DFT results

crystal & symmetry & case & functional & remark & result \\
\hline
tetragonal Sr₂MgS₂I₂ & I4/mmm & - & MACE-MPA-0 (machine-learned potential) & - & formation enthalpy -1.75 eV per atom \\
eulytite (Bi₄Si₃O₁₂) & - & mercury replacing bismuth (Hg_Bi), substituted fraction x = 1/8 & r2SCAN & - & total spin moment ms of the cell 1 Bohr magnetons; largest local magnetic moment (spin contribution) 0.073 Bohr magnetons \\
rhombohedral CdHg₃Se₂Te₂ & R3m & - & Stillinger-Weber (force field) & without LO-TO splitting & highest-frequency Γ mode without LO–TO splitting 240 cm⁻¹ \\
tetragonal Sr-Mg-In compound Sr₂MgIn₇ & P-4m2 & tin replacing indium (Sn_In) (site 2 of 5), substituted fraction x = 1/28 & optB88-vdW & doubtful: it includes the strain energy of another functional's geometry & energy of substitution 0.33 eV \\